DFT results

Mn-Co-Al compound Mn2CoAl [No. 216], Sb incorporated on the Al sublattice (Sb_Al), site fraction 1/8 by PBEsol (remark: doubtful) → substitution energy 1.34 eV
Rb3MgH5 [I4/mcm], Zn substituting for Mg, 1 in 4 by PBEsol → substitution energy -0.18 eV
rock-salt HfC [Fm-3m], Ru substituting for Hf, 1 in 16 by optB88-vdW (remark: doubtful: it includes the strain energy of another functional's geometry) → substitution energy 4.27 eV
chalcopyrite CdGeP2 [I-42d], Au substituting for Ge, 1 in 10 by r2SCAN → substitution energy 2.16 eV
Li4O5Te [No. 2], Pb incorporated on the Li sublattice (Pb_Li) (site 2 of 5), site fraction 1/16 by r²SCAN+rVV10 → substitution energy 5.66 eV
Ca-Cu-Sn compound CaCuSn [No. 62], Pb incorporated on the Sn sublattice (Pb_Sn), site fraction 1/8 by PBEsol → substitution energy 0.50 eV
CaGa4O7 [C2/c], W substituting for Ca, 1 in 4 by HSE06 → substitution energy 8.57 eV
SrGe2 [R-3m], Sn substituting for Ge (site 1 of 2), 1 in 16 by MACE-MPA-0+D3(BJ) (machine-learned potential) → substitution energy 0.00 eV
ordered Cd0.4Zn0.6O [No. 166], Mn incorporated on the Zn sublattice (Mn_Zn) (site 1 of 2), site fraction 1/12 by r²SCAN+rVV10 → substitution energy -0.75 eV
AsInS [No. 11], Te incorporated on the As sublattice (Te_As), site fraction 1/8 by HSE06 (remark: doubtful: it includes the strain energy of another functional's geometry) → substitution energy 0.45 eV
B20 CoSi [No. 198], Ag incorporated on the Si sublattice (Ag_Si), site fraction 1/16 by GAM (remark: doubtful) → substitution energy 5.40 eV
ordered ScAs0.5Sb0.5 [No. 194], Te incorporated on the Sb sublattice (Te_Sb), site fraction 1/8 by PBEsol → substitution energy -0.98 eV
CSi3 [No. 187], P incorporated on the C sublattice (P_C), site fraction 1/8 by PBEsol → substitution energy -1.75 eV
S2SeSiY4 [No. 10], Lu incorporated on the Y sublattice (Lu_Y) (next to 3 S, 1 Se and 2 Si), site fraction 1/16 by r²SCAN+SOC (remark: doubtful: it includes the strain energy of another functional's geometry) → substitution energy 0.33 eV
Nb-V compound Nb5V [No. 12], Hf incorporated on the Nb sublattice (Hf_Nb) (site 3 of 3), site fraction 1/20 by r2SCAN (remark: doubtful: it includes the strain energy of another functional's geometry) → substitution energy 0.33 eV
ordered W0.75Mo0.25S0.5SeTe0.5 [No. 156], As incorporated on the Se sublattice (As_Se) (site 3 of 4), site fraction 1/12 by r²SCAN+D3(BJ) → substitution energy 1.47 eV
niobium sulfide Nb3S4 [No. 176], N incorporated on the S sublattice (N_S) (6-fold site), site fraction 1/16 by r²SCAN+D3(BJ)-ATM → substitution energy 1.52 eV
C3Hf8N4 [No. 12], Zr incorporated on the Hf sublattice (Zr_Hf) (next to 1 C and 4 N), site fraction 1/16 by rMS-RPBEl (remark: doubtful: it includes the strain energy of another functional's geometry) → substitution energy -0.04 eV
O3SrTe [No. 14], P incorporated on the O sublattice (P_O) (site 3 of 3), site fraction 1/24 by PBEsol → substitution energy 5.02 eV
wurtzite GaP [P63mc], Ta substituting for Ga, 1 in 18 by r2SCAN → substitution energy 2.04 eV
Hf3N8Si3 [No. 5], Ga incorporated on the Si sublattice (Ga_Si) (site 2 of 2), site fraction 1/6 by r2SCAN → substitution energy 1.96 eV
vanadium molybdenum oxide VMoO5 [No. 85], K incorporated on the Mo sublattice (K_Mo), site fraction 1/4 by r2SCAN → substitution energy 5.19 eV
ordered Mg0.25Cd0.5Zn0.25O [No. 12], Cu incorporated on the Cd sublattice (Cu_Cd), site fraction 1/8 by r2SCAN → substitution energy 1.54 eV
alpha-B2Mo [No. 191], C incorporated on the B sublattice (C_B), site fraction 1/16 by TPSS (remark: doubtful: it includes the strain energy of another functional's geometry) → substitution energy 1.98 eV
L12 Pt3Ti, Bi incorporated on the Pt sublattice (Bi_Pt), site fraction 1/24 by PBEsol → substitution energy 3.66 eV
O1-NiO2, Ru incorporated on the Ni sublattice (Ru_Ni), site fraction 1/9 by rev-vdW-DF2 → substitution energy 0.11 eV
Mg-Y-Pd compound Mg2YPd5 [No. 139], Pb incorporated on the Mg sublattice (Pb_Mg), site fraction 1/8 by r2SCAN → substitution energy 0.95 eV
Mg3V2O8 [R-3m], Ti substituting for V, 1 in 4 by r2SCAN → substitution energy 1.05 eV
Y-Cu-Zn-Ga compound Y4CuZn2Ga [No. 166], Hg incorporated on the Zn sublattice (Hg_Zn), site fraction 1/8 by optPBE-vdW (remark: doubtful: it includes the strain energy of another functional's geometry) → substitution energy -0.12 eV
beta-Ge2Mo, Ag incorporated on the Ge sublattice (Ag_Ge), site fraction 1/18 by OFR2 (remark: doubtful: it includes the strain energy of another functional's geometry) → substitution energy 1.80 eV
CuO4Se [No. 15], Nb incorporated on the Se sublattice (Nb_Se), site fraction 1/6 by MACE-MPA-0 (machine-learned potential) → substitution energy -5.51 eV
FOSc [No. 62], P incorporated on the O sublattice (P_O), site fraction 1/16 by AM05 (remark: doubtful: it includes the strain energy of another functional's geometry) → substitution energy 8.89 eV